Calculated properties

compound	symmetry	system	theory	remark	result
Li4AlGa3Se8	I-4m2	-	DFT (r2SCAN)	-	energy of formation -1.1 eV/atom
Nb₄Mo₃Ru₇	P2/m, #10	W substituting for Mo (8-fold site), site fraction 1/6	DFT (PBEsol)	-	substitution energy -0.2 eV
ordered In₀.₇₅Ga₀.₂₅P	I2₁2₁2₁, #24	-	DFT (PBEsol)	-	lattice constant a 5.762 Å; lattice constant b 5.776 Å; lattice constant c 23.03 Å
Ru₂Co₃Cu₅	P-6m2, #187	Pt substituting for Ru, 16.7% Pt substitution	DFT (PBEsol)	-	density of states within about 0.4 eV of the Fermi level 0.827 states/eV per atom; spin polarisation near the Fermi level -13.68 %; net spin moment of the cell 11.48 μB; largest spin moment on one atom 1.510 μB
BaAu₂In	R-3m, #166	La substituting for Ba, site fraction 1/8	SG4	doubtful: it includes the strain energy of another functional's geometry	substitution energy 0.1 eV
ScAuAl	P-62c, #190	-	DFT (r2SCAN)	-	volume 18 Å³/atom
(001) MnPd₄ surface	I4/m, #87	film thickness 5.9 Å	DFT (PBEsol)	not the ground state	density of states within about 0.2 eV of the Fermi level 1.049 states/eV per atom; spin polarisation near the Fermi level 21.34 %; largest spin moment on one atom 4.108 μB
Ti₃Cu₆Al	Amm2, #38	-	PET-OMat-S (machine-learned potential)	-	shear modulus (Hill average) 43.03 GPa; Young's modulus (Hill average) 116.2 GPa; Poisson's ratio (Hill average) 0.351